Computed values

crystal  case  theory  remark  areal energy barrier for rigid domain-wall motion by one step [mJ/m²]
180° DW on (100) in tetragonal BaTiO₃  at -2% biaxial strain across the polar axis  HSE06 on r2SCAN+rVV10 geometries  not checked against measurements; may not be converged with the cell's length  130.6
(10-10) 180° domain wall in wurtzite BN  the zigzag inversion boundary IDB*  HSE06 on r2SCAN+rVV10 geometries  not checked against measurements; the path didn't fully converge  1700.5